r2SCAN predicts that monoclinic GaAl2B2P2N3 (space group Cm, No. 8) has a mean distance from N to its nearest neighbour of 1.681 Å and a mean distance from P to its nearest neighbour of 1.962 Å.